{"compound": "rutile TiO2 with 2 Al for Ti and 1 O vacancy in 16 formula units", "system": "lowest arrangement found, (100) film at -2% biaxial strain, space group Cm", "method": "r2SCAN+rVV10", "remark": "not checked against measurements; the rutile cell can't hold a distortion that may lower it", "average bond length d_av of Al [Å]": 1.888, "shortest Al bond length [Å]": 1.843, "Al effective coordination number": 5.9, "Δr_max(Al) from the ideal site [Å]": 0.08, "average bond length d_av of Ti [Å]": 1.925, "shortest Ti bond length [Å]": 1.742}
{"compound": "the 180° domain wall on (31-40) in wurtzite AlN", "system": "an IDB* with a kink every 3½ cells, whose step moves those kinks, at -4% biaxial strain across the polar axis", "method": "r2SCAN+rVV10", "d_mean(Al) inside a domain [Å]": 1.851, "average length of the bonds formed by Al at the domain boundary [Å]": 1.840, "mean aluminum bond length at the transition state of the moving domain wall [Å]": 1.838}